First-principles data

r²SCAN on r²SCAN+rVV10 geometries gives a surface O atom (bonded to H, and to C of the adsorbate; accepting an H bond from O, donating an H bond to O; 0.5 Å above the adsorbate-free surface's top heavy atom) beside reacted CF2 (turned into CHF2O (with OH from the slab, on Si)) on α-cristobalite SiO2(101) with 4.9 single silanols per nm² (coverage 0.61 per nm²) (remark: other products may be lower) a Bader charge of O (ground state) of -1.27 e and a Bader charge of O (with the core hole, counting its charge) of -0.76 e.